| crystal | case | functional | remark | result |
|---|---|---|---|---|
| bare, unpassivated (100) TiN | F atom (bonded to Ti of the surface) of reacted hexafluoroacetylacetone (enol) (split into C5H2F5O2 (on Ti) and F (on Ti)), surface coverage 0.86 nm⁻² | PBEsol ΔSCF on r²SCAN+rVV10 geometries | its lab check passed, but had no case like this; other products may be lower | EB(F 1s) (EF = 0, calibrated to one experimental line) 683.88 eV |
| amorphous SiO₂ with a surface OH density of 4.1 nm⁻² | F atom (in a molecule with no bond to the surface; bonded to Cl) of intact adsorbed ClF3, surface coverage 0.69 nm⁻² | r²SCAN ΔSCF on r²SCAN+rVV10 geometries | its lab check passed, but had no case like this; one small patch, and a learned potential made the glass; the surface is metastable, as it has a lower form; less sure, as electrons probably drifted into a level that the hole pulls down | fluorine 1s ionisation energy referred to the adsorbate-free surface's vacuum level after calibration against a single measured line 693.16 eV |